r²SCAN+rVV10//rev-vdW-DF2 predicts that the reaction Rh(hfac)(CO)2* → Rh(hfac)(CO)* + CO* on Rh(211) precovered with 5.6 CO per nm² (1.78 nm² cell, hfac: hexafluoroacetylacetonate) (remark: the same calculation in rev-vdW-DF2 missed its lab check on clean surfaces' barriers; the slab's lower magnetic state isn't used) has an activation barrier from the adsorbed reactant of 0.04 eV and an energy of the transition state relative to the gas-phase reactant of -3.28 eV. rev-vdW-DF2 predicts that the reaction Al(CH3)3* → Al(CH3)2* + CH3* on Ru(0001) precovered with 2.5 acac per nm² (1.59 nm² cell, acac: acetylacetonate) (remark: this method missed its lab check on clean surfaces' barriers; an adsorbed state may be short-lived; the barrier may be too low, as DFT didn't follow the whole path; the saddle is mainly another motion than the bond's breaking) has an activation barrier from the adsorbed reactant of 0.31 eV.